Computed values

Formula	Space group	Theory	Cell volume per atom [Å³ per atom]
cubic AlF6Sr	Fm-3m	r²SCAN	18.6
Ba3InBi	C2/m	r²SCAN+rVV10	42.0
cubic Cu2GaMg3	Fd-3m	r²SCAN	16.4
tetragonal Fe4Ge6Zr	I-42m	r²SCAN	14.8
orthorhombic ErGeIr	Pnma	r²SCAN	18.2
monoclinic Cl4O2Rb2U	C2/m	r²SCAN+rVV10	25.7
MgPd2Au2	C2/m	r²SCAN	16.2
Sr2Ag3AuZn4	P-4m2	r²SCAN	21.6